Formula & System & Method & Remark & N contribution to the conduction band minimum [%] & CBM exchange splitting ΔEex (minority − majority) [eV] \\
\hline
N-doped diamond (Fd-3m) with [N] = 1.4×10²¹ cm⁻³ (0.781 at.% on C sites) & periodic array of neutral dopants, at the undoped r2SCAN lattice, site symmetry 3m, no spin-orbit coupling & TASK on r2SCAN geometries & not checked against measurements & 3.9 & -0.178 \\
Fd-3m Si_(1−x)N_x with x = 1.56% (7.7×10²⁰ substitutional N atoms per cm³) & periodic array of neutral dopants, at the undoped r2SCAN lattice, site symmetry 3m, no spin-orbit coupling & LAK on r2SCAN geometries & not checked against measurements; another form is close in energy, and other methods may prefer it & 4.7 & -0.124 \\
Fd-3m Ge_(1−x)N_x with x = 0.463% (2.0×10²⁰ substitutional N atoms per cm³) & periodic array of neutral dopants, at the undoped r2SCAN lattice, no spin-orbit coupling, conduction band edge taken at L & LAK on r2SCAN geometries & not checked against measurements & 0.6 & 0.008 \\
hexagonal SiC (4H, P6₃mc) with 1.0×10²¹ N atoms/cm³ occupying 2.08% of the Si positions & periodic array of neutral dopants, site beside 4 C (hexagonal), at the undoped r2SCAN lattice, site symmetry 3m, no spin-orbit coupling & r2SCAN meta-GGA & not checked against measurements; another form is close in energy, and other methods may prefer it & 1.7 & 0.014 \\
N-doped 3C-SiC (F-43m, 7.6×10²⁰ cm⁻³, 1.56% of Si sites substituted) & periodic array of neutral dopants, at the undoped r2SCAN lattice, site symmetry 3m, no spin-orbit coupling & LAK on r2SCAN geometries & not checked against measurements & 1.7 & -0.026 \\
SiGe (F-43m) at a substitutional N doping level of 2.2×10²⁰ cm⁻³ (Si-site dopant fraction x = 0.926%) & ordered alloy, periodic array of neutral dopants, at the undoped r2SCAN lattice, no spin-orbit coupling & r2SCAN meta-GGA & not checked against measurements & 1.2 & 0.006 \\